crystal	symmetry	functional	result
AuAlSeS	Pma2	HSE06+D3	mean distance from Se to its 3 nearest neighbours 2.419 Å
Sn3Ge3SeS3Te2	Cm	DFT (PBEsol)	mean distance from Se to its 3 nearest neighbours 2.678 Å; mean distance from S to its 3 nearest neighbours 2.716 Å
Mo2W2Se7S	Cm	r²SCAN+D3(BJ)	mean distance from Se to its 3 nearest neighbours 2.526 Å; mean distance from S to its 3 nearest neighbours 2.409 Å
Ge4Sn2S4TeSe	Cm	DFT (PBEsol)	mean distance from Se to its 3 nearest neighbours 2.655 Å; mean distance from Te to its 3 nearest neighbours 2.811 Å
Fr2Au6SeS3	Cm	DFT (PBEsol)	mean distance from Se to its 3 nearest neighbours 2.441 Å; mean distance from S to its 3 nearest neighbours 2.319 Å
AgAlGeSe2S2	C2	r2SCAN meta-GGA	mean distance from Se to its 3 nearest neighbours 2.477 Å; mean distance from S to its 3 nearest neighbours 2.358 Å
Hf2ZrS2Se4	C2/m	r²SCAN+D3(BJ)	mean distance from Se to its 3 nearest neighbours 2.678 Å
Sn2Pt2S6TeSe	Cm	r²SCAN+D3(BJ)	mean distance from Se to its 3 nearest neighbours 2.477 Å; mean distance from Te to its 3 nearest neighbours 2.612 Å